adsorbed AlI on Al/Ni-terminated NiAl(110)
functional: rev-vdW-DF2
shortest bond from adsorbate Al to surface Ni: 2.35 Å
shortest bond from adsorbate Al to surface Al: 2.79 Å
Al-I bond length within the adsorbate: 2.48 Å